Crystal; Symmetry; Case; Theory; Remark; Isotropic ²⁷Al HFCC [MHz]; ²⁷Al dipolar hyperfine coupling b (A∥ = a_iso + 2b) [MHz]
w-AlN; -; Cr replacing Al (Cr_Al), charge -2, spin 5/2, about C3v symmetry, nucleus: Al with 4 N at 1.87 to 1.90 Å, 5.3 Å from the atom with the most spin, mean of 6 alike; HSE06; the isotropic part lacks core polarization; 1.30; 0.17
alpha-Al2O3; R-3c; Ca on Al's site next to N on O's site, charge +1, spin 1/2, about C1 symmetry, nucleus: Al with 6 O at 1.80 to 2.03 Å, 3.47 Å from the atom with the most spin; DD-PBE0 on HSE06 geometries; "this charge is never the stable one; the isotropic part lacks core polarization"; -5.33; 1.14